At the DFT (r2SCAN) level, VHgAg$_3$O$_4$ (R3m) shows a net moment of 0.00 μB per atom.
At the hybrid DFT (HSE06) level, Nb$_2$Ti$_2$LaLi$_3$O$_{12}$ (R3) shows a net moment of 0.00 μB per atom.
At the hybrid DFT (HSE06) level, Ti$_7$GeO$_{16}$ (Pmmm) shows a net moment of 0.00 μB per atom.
At the DFT (r2SCAN) level, AgInSn (F-43m) shows a net moment of 0.00 μB per atom.
At the r2SCAN+rVV10 level, terbium iron chromium oxide (Tb$_4$FeCr$_3$O$_{12}$) (#2) (remark: 4f moments left out) shows a net moment of 0.10 μB per atom.
At the DFT (r2SCAN) level, Ti$_2$MgN$_3$ (Fddd) shows a net moment of 0.00 μB per atom.
According to hybrid DFT (HSE06), Pb$_3$Sb$_4$O$_9$ (R3m) has a net moment of 0.00 μB per atom.
According to r2SCAN+rVV10, Ba$_2$OTe (P4/nmm) has a net moment of 0.00 μB per atom.
At the DFT (r2SCAN) level, Ti$_2$Ni$_2$NdLa$_3$O$_{12}$ (P$\bar{1}$) (remark: 4f moments left out) shows a net moment of 0.00 μB per atom.
According to DFT (r2SCAN), B2 LaP has a net moment of 0.00 μB per atom.
According to r2SCAN+D4, Cu$_2$Te (Fm$\bar{3}$m) has a net moment of 0.00 μB per atom.
At the r2SCAN+rVV10 level, HgCd2Te3 (Cmc21) shows a net moment of 0.00 μB per atom.
According to DFT (r2SCAN), Zr$_4$O$_7$F (Imm2) has a net moment of 0.04 μB per atom.
At the DFT (r2SCAN) level, SiO2 (P21) shows a net moment of 0.33 μB per atom.
At the r2SCAN+rVV10 level, A15 BiNb$_3$ shows a net moment of 0.00 μB per atom.
According to DFT (r2SCAN), Zn$_2$Zr$_5$ (I4/mmm) has a net moment of 0.00 μB per atom.
According to DFT (r2SCAN), Ta$_4$SrO$_8$ (R3m) has a net moment of 0.00 μB per atom.
At the DFT (r2SCAN) level, Ga$_2$Zn$_7$Cu$_9$ (P$\bar{3}$1m) shows a net moment of 0.00 μB per atom.
At the DFT (r2SCAN) level, OsSm$_3$ (Pnma) (remark: 4f moments left out) shows a net moment of 0.00 μB per atom.
At the r2SCAN+rVV10 level, MgSi$_2$B$_2$ (P$\bar{3}$m1) shows a net moment of 0.00 μB per atom.
At the DFT (r2SCAN) level, ReLaCs$_2$N$_4$ (Pmn2$_1$) shows a net moment of 0.00 μB per atom.
According to PBE0, Cs2WO2Cl4 (Imm2) has a net moment of 0.00 μB per atom.
According to DFT (r2SCAN), Sn$_3$NiCa (I4mm) has a net moment of 0.00 μB per atom.
At the DFT (r2SCAN) level, GaP (P42/mnm) shows a net moment of 0.00 μB per atom.